DFT results

1. Y3SiS2 in Immm, (011) surface, ending in half a plane of Y over S, Y and Si: r2SCAN work function 1.85 eV
2. Ba2B4Se13 in P2_1/c, no. 14, phosphorus incorporated on the selenium sublattice, site multiplicity 4, Wyckoff letter e, coordinates 0.04 0.15 0.84: r2SCAN with HSE06 band edges (remark: further charges may be stable) unpaired electron count at charge 0 1, unpaired electron count at charge -1 0.00
3. BiAgCa2S4 in Fmm2, no. 42, bismuth antisite on the calcium site, optimal growth conditions for forming the defect: r2SCAN with HSE06 band edges E_form at the VBM (q = +1) -0.60 eV, E_form at the VBM (q = 0) 0.71 eV, E_form at the VBM (q = -1) 2.59 eV
4. barium zirconate (BaZrO3) in I4/mcm, no. 140, (110) surface, BaO termination above ZrO2, from the bulk band edges: HSE06 ionization potential (IP) 4.65 eV
5. YPS (101) in Pnma, no. 62, Y termination above Y and S, from the bulk band edges: HSE06 electron affinity 3.38 eV
6. As2S2.25O0.75 in P21/c, random alloy: r2SCAN+rVV10 (remark: The cell didn't keep the structure that is given, since its atoms lie 0.36 Å (rms) from their sites, so its values are those of a distorted form) mixing energy 60.1 meV atom⁻¹, regular-solution interaction parameter 0.534 eV per shared site, mass density 3.24 g/cc, relative excess volume V^E/V_Vegard 11.0 %
7. ordered Cd0.5Zn0.5SnAs2 in I-4, no. 82: r2SCAN+rVV10 V/N 26.4 Å³/atom
8. In4Mg7Ba3 (100) in C2/m, no. 12, Ba termination above Mg: r2SCAN displacement of surface barium atoms away from the middle of the slab 0.06 Å